First-principles data

We ran transition-state theory on optB88-vdW//r2SCAN+rVV10 (no better than guessing on published processes) on the initial uptake of (ethylcyclopentadienyl)(pyrrolyl)ruthenium with no inhibitor on bare Ru(0001) vs. a-SiO2 (4.1 OH/nm²) (precursor pressure of 10 Pa) (remark: r2SCAN+rVV10 missed its lab check on sticking probabilities; first steps on ideal surfaces, not a film's selectivity; one patch of a glass that a learned potential made; the limits are for a further step that takes 1 s or no time; the slab has a lower form; this approach missed its lab check on selectivity; uptake on Ru(0001) may be too high; uptake on SiO2 is rough) and found that its lower limit of log10 of the uptake-rate ratio Ru(0001)/SiO2 at 250 °C is 0.0 and its maximum log10 ratio of uptake rates, Ru(0001) over SiO2, at 250 °C (upper bound) is 2.4.